Simulation summary

PBEsol+DMFT run on Ti2ScN [No. 194], keeping the Zr2ScN lattice finished: calculated band gap = 0.0 eV
hybrid DFT (HSE06) run on V2Re2S3Te5 [No. 156] finished: calculated band gap = 0.0 eV
hybrid DFT (HSE06) run on CuAgSb2S4 [No. 31] finished: calculated band gap = 1.7 eV
GW (G0W0@HSE06) run on PdF2-type NiF2 finished: calculated band gap = 7.7 eV; vs experiment: NiF2 (P42/mnm): band gap 9.0 eV
r2SCAN+D3(BJ) run on C10H12P2O4 [No. 2], at 0.5 GPa finished: calculated band gap = 3.9 eV
PBEsol+DMFT run on Pt2Co5Ni3 [No. 156], at 20 GPa finished: calculated band gap = 0.0 eV
HSEsol run on CsNaTlBi [No. 160] finished: calculated band gap = 0.8 eV
DD-r2SCANH run on Na2SiS3 [No. 36], keeping the Ag2SiS3 lattice finished: calculated band gap = 5.1 eV